Computed values

amorphous Si44La37Ti10Al9 oxide by DFT-HSE06 (remark: a learned potential made the glass) => calculated Eg (with band tails) 4.966 eV
amorphous Si0.69Ta0.22Al0.09O1.528N0.358 by DFT-r2SCAN (remark: a learned potential made the glass) => calculated Eg (with band tails) 2.717 eV